1. U2PtC2 (I4/mmm), (110) surface, 9.8 Å film: DFT (r2SCAN) magnetic moment 0.7 μB/atom
2. NbWV$_2$S$_5$Te$_3$ (#6): DFT (r2SCAN) magnetic moment 0.2 μB/atom
3. dimanganese arsenide (#216), (110) facet, 5.8 Å film: DFT (PBEsol) (remark: doubtful) magnetic moment 0.2 μB/atom
4. SrEu3Mg4Bi8 (Amm2): HSEsol magnetic moment 1.3 μB/atom
5. titanium vanadium oxide (TiVO$_4$) (#51), (100) facet, 7.6 Å film: hybrid DFT (HSE06) magnetic moment 0.2 μB/atom
6. strontium manganese tin oxide (Sr$_2$Mn$_2$SnO$_8$) (#12): DFT (PBEsol) magnetic moment 0.5 μB/atom
7. Fe$_2$Pd$_8$Al intermetallic (#12), (100) facet, 6.6 Å film: hybrid DFT (HSE06) magnetic moment 0.8 μB/atom
8. scandium iron phosphide (ScFe$_4$P$_2$) (#136), (001) facet, 7.0 Å film: DFT (r2SCAN) magnetic moment 1.5 μB/atom
9. barium manganese germanide (BaMn$_2$Ge$_2$) (#139): hybrid DFT (HSE06) magnetic moment 1.6 μB/atom
10. manganese aluminum silicide (MnAlSi) (#129), (001) facet, 17.1 Å film: hybrid DFT (HSE06) magnetic moment 1.0 μB/atom
11. Mn$_6$FeCo$_5$ intermetallic (#71), (001) facet, 11.9 Å film: DFT (r2SCAN) magnetic moment 2.6 μB/atom
12. CrAu$_8$Ag$_2$ intermetallic (#2), (001) facet, 7.6 Å film: HISS (remark: not the ground state) magnetic moment 0.4 μB/atom
13. Eu$_2$CN$_2$Cl$_2$ (#12), (100) facet, 14.2 Å film: DFT (r2SCAN) magnetic moment 2.0 μB/atom
14. europium chromium oxide (EuCrO$_4$) (#141), (100) facet, 10.9 Å film: hybrid DFT (HSE06) magnetic moment 1.2 μB/atom
15. CoCu$_4$ intermetallic, thin (0001)-oriented layer, about 10 Å thick ({111} on the underlying cubic axes), with Ag for the outermost Cu: DFT (PBEsol) magnetic moment 0.3 μB/atom
16. Ir$_2$O$_2$F$_3$, thin (001)-oriented layer, about 11 Å thick (on the ordered crystal's own axes), with Br for the outermost F: DFT (LDA) magnetic moment 0.1 μB/atom